Simulation summary

* CO2(ads) → CO(ads) + O(ads) on Al-terminated Ni2Al3(10-11): harmonic transition-state theory on rev-vdW-DF2 (remark: this method missed its lab check on barriers) log10 of the forward rate constant in s⁻¹ (200 °C) 6.2, log10 of the forward rate constant in s⁻¹ (300 °C) 7.4, log10 of the forward rate constant in s⁻¹ (400 °C) 8.3, log10 of the backward rate constant in s⁻¹ (300 °C, per site at unit coverages) -1.1, log10 of the reaction probability per collision from the gas (300 °C) 0.0